DFT results

Crystal & Case & Functional & Remark & Bader charge on the reacting Ti atom in the transition state [e] & Bader charge on the reacting Mo atom in the transition state [e] & Bader charge on the reacting C atom in the transition state [e] \\
\hline
bare TiN(100) & reaction Mo(CO)6 → Mo(CO)5* + CO* at a full inhibitor layer of hexafluoroacetylacetone (enol) (bound by Hhfac → C5HO2F6* + ½ H2; 2.8 per nm²), less one molecule per cell,, 1.78 nm² cell & r²SCAN+rVV10 & its electronic state is in doubt & 1.88 & 1.43 & 1.05 \\